monoclinic HfO2, F–Ba complex (F_O–Ba_Hf), charge -3, on the O site with 3 Hf at 2.04 to 2.14 Å, atom: F with 2 Hf at 2.04 to 2.28 Å, 3 O at 2.26 to 2.58 Å and 1 Ba at 2.51 Å, part of the defect
functional: DFT-r2SCAN
ground-state Bader charge of F: -0.81 e

fluorinated wurtzite ZnO(10-10) with 11.9 F per nm², surface F atom (bonded to Zn, and to Hf of the adsorbate; 0.3 Å below the adsorbate-free surface's top heavy atom) beside intact adsorbed HfCl4, coverage 0.75 per nm²
functional: r²SCAN on r²SCAN+rVV10 geometries
remark: the surface is metastable, as it has a lower form; at best metastable, as a reacted form is lower; a bond of the surface opens
ground-state Bader charge of F: -0.76 e
final-state partial charge on F from Bader analysis, including the charge of the core hole: -0.04 e

alpha-Al2O3 in R-3c, no. 167, Zr–F complex (Zr_Al–F_O), charge -2, atom: F with 2 Al at 1.81 to 1.93 Å, 5 O at 2.17 to 2.36 Å and 1 Zr at 2.20 Å, part of the defect
functional: DFT-r2SCAN
ground-state Bader charge of F: -0.92 e

Ga1 N1, F–Sc complex (F_i–Sc_Ga), charge -1, atom: F with 1 Sc at 1.97 Å, 2 Ga at 2.01 Å and 6 N at 2.32 to 2.47 Å, part of the defect
functional: DFT-r2SCAN
ground-state Bader charge of F: -0.83 e

AlN(0001) with 3/4 ML of F (1 ML = one per top-layer Al atom), surface F atom (bonded to Al; 0.1 Å below the adsorbate-free surface's top heavy atom; F-Al 1.67 Å) beside intact adsorbed HCl, coverage 1.00 per nm²
functional: r²SCAN on r²SCAN+rVV10 geometries
remark: the slab has an unscreened polarization field; at best metastable, as a reacted form is lower; a bond of the surface opens
ground-state Bader charge of F: -0.86 e
final-state partial charge on F from Bader analysis, including the charge of the core hole: -0.01 e

hexagonal La2O3, Si–F complex (Si_La–F_O), charge 0, on the O site with 4 La at 2.37 to 2.45 Å, atom: F with 3 La at 2.46 to 2.50 Å and 3 O at 2.80 to 3.08 Å, part of the defect
functional: DFT-r2SCAN
ground-state Bader charge of F: -0.83 e